Simulation summary

| Formula | Space group | System | Functional | Remark | Result |
|---|---|---|---|---|---|
| Hf6Zr2CN7 | Pmmm | neutral Hf vacancy (site 1 of 4), 32-atom cell, from the pure elements | DFT-r2SCAN | doubtful | formation energy 2.14 eV |
| YZr3Al8 | P3m1 | neutral Al vacancy (site 2 of 4), 36-atom cell | DFT-r2SCAN | - | largest displacement of a host atom 0.101 Å |
| LaRh4Sn6 | I-42m, tetragonal | - | BLYP | - | DOS near EF (about ±0.4 eV) 0.459 states/eV per atom |
| Mg6STe5 | C2/m | - | RS-DDH | - | theoretical energy band gap 1.14 eV |
| AuCsSSe2(001) slab | C2/c, monoclinic | 7.0 Å thick film | DFT (LDA) | - | E_vac − E_VBM 5.00 eV |
| O3OsSr(001) slab | C2/m, monoclinic | 8.2 Å thick film | DFT-PBEsol | - | γ_surf 0.96 J m⁻² |
| FeIr3 | Pm-3m, cubic | - | r²SCAN-L | - | DOS near EF (about ±0.4 eV) 1.053 states/eV per atom; spin polarization near EF 24.44 %; largest single-site spin moment (m_max) 2.944 Bohr magnetons |
| hcp Ru | P63/mmc | (10-11) surface, 8.2 Å film | r²SCAN+D3(BJ)-ATM | - | DOS near EF (about ±0.2 eV) 1.086 states/eV per atom |
| MnO6PbPo | P312, trigonal | neutral interstitial Pb (Pb_i), 27-atom cell, chemical potentials of the pure elements | TM | doubtful: it includes the strain energy of another functional's geometry | formation energy -0.64 eV |
| C7Si6Ta | R3m, rhombohedral | Ge on the C site (GeC) (site 7 of 7), 3.57% Ge substitution | r²SCAN+D3(BJ)+SOC | - | DOS near EF (about ±0.4 eV) 0.147 states/eV per atom |
| Pd3Rb2S4 | Fddd, orthorhombic | - | DFT-r2SCAN | - | volume per atom 25.0 A^3/atom |
| Ti2NbRh3 | P4/mmm | - | DFT-r2SCAN | - | DOS near EF (about ±0.4 eV) 0.912 states/eV per atom |